Computed values

When the reaction [C4H9O3P]H* + MoCl5 → [C4H9O3P]MoCl4* + HCl at a full inhibitor layer of butylphosphonic acid (bound by BuPO3H2 + OH* → PC4H10O3* + H2O; 3.4 per nm²) on amorphous SiO2 with 4.1 OH per nm² (1.45 nm² cell, gas at 10 Pa) is calculated with transition-state theory on r²SCAN+rVV10 (remark: not checked against measurements; a chelated product may be lower; an unconfirmed saddle; one patch of a glass that a learned potential made; the slab has a lower form; with estimated vibrations), the log10(net TOF / s⁻¹) at 250 °C, without competing reactions is -0.5, the log10(net TOF / s⁻¹) at 400 °C, without competing reactions is -0.5 and the log10(net TOF / s⁻¹) at 550 °C, without competing reactions is -0.5.
We ran r²SCAN-D4//ωB97X-D3(BJ) on the fragmentation of an isolated S₂Cl₂ molecule into SCl⁻ and SCl upon electron attachment (parent molecule: disulfur dichloride) (remark: not checked against measurements) and found that its thermodynamic energy threshold E_thr at 0 K is 0.38 eV.
We ran rev-vdW-DF2 on the elementary step *TaBr → *Ta + *Br on the Al-terminated (110) surface of Al₃Ta (remark: this method missed its lab check) and found that its barrier height from the adsorbed reactant to the transition state is 0.88 eV.
We ran one-shot HSE06 on r²SCAN+rVV10 orbitals and geometries on a free-standing (001) film of 4 cation layers cut from non-polar orthorhombic (Pbcn) Hf0.5Zr0.5O2 (indexed on a 5.0 × 5.7 × 5.2 Å cell, Hf and Zr in alternate planes, bare) (remark: this method missed its lab check; the k-mesh can miss a band edge) and found that its ionisation energy from the bulk band edge (mean of both faces) is 8.27 eV.
When O at a (101̄1)[12̄10] STGB in hcp Ru (interstitial, 2.53 solute atoms/nm²) is calculated with LAK + Landauer transport (remark: the same calculation in r2SCAN missed its lab check on pure metals' clean boundaries; may not be converged), the increase in resistance-area product over the clean boundary is 0.226 fΩ m², the specific resistance is 0.514 fΩ m², the mean probability of electron backscattering at the interface is 45.6 % and the Landauer conductance divided by cross-sectional area is 0.8866 ×10¹⁵ S/m².
When the reaction O-H* + MoO2Cl2 → O-MoO2Cl* + HCl on TiN(111), with a full layer of O in the places of the next N, and H on one O in three (0.93 nm² cell) is calculated with RPBE//r²SCAN+rVV10 (remark: r2SCAN+rVV10 missed its lab check on barriers; the path was followed in a higher electronic state), the TS energy relative to separated reactants is 0.91 eV.
When the gas-phase reaction SbH2(tBu) → SbH + isobutane is calculated with transition-state theory on ωB97M(2)//PBE0-D3(BJ) (remark: not checked against measurements; the products need a change of spin), the common logarithm of the unimolecular rate coefficient in the high-pressure limit (s⁻¹), 200 °C is -6.5, the common logarithm of the unimolecular rate coefficient in the high-pressure limit (s⁻¹), 300 °C is -3.0 and the common logarithm of the unimolecular rate coefficient in the high-pressure limit (s⁻¹), 400 °C is -0.5.
We ran HSE06 on r²SCAN geometries on an O atom (bonded to 3 Ga at 1.86 to 1.91 Å) in amorphous mixed oxide of indium, gallium and zinc in the atomic proportions 1:2:1 (pristine structure from quench run 4) (remark: such values missed their lab check; a learned potential made the glass) and found that its ¹⁷O quadrupolar coupling constant C_Q is 6.36 MHz.